Calculated properties

formula & space group & case & functional & remark & result \\
\hline
LaPd2Sb2 & P4/nmm & Ca substituting for La, 1 in 6 & r2SCAN & doubtful: it includes the strain energy of another functional's geometry & substitution energy 1.1 eV \\
(11-20) NaCrS$_{2}$ surface & P-3m1, No. 164 & 7.0 Å film & PBEsol & - & magnetic moment per atom 0.8 μB per atom \\
(110) VCo$_{2}$Al surface & Fm-3m, No. 225 & 6.0 Å film & r2SCAN & doubtful & WF 4.7 eV \\
Bi$_{2}$TeSe$_{2}$ & C2/m, No. 12 & two-dimensional (2D) nanosheet, 2 layers & HSE06 & - & VBM depth below vacuum 5.5 eV \\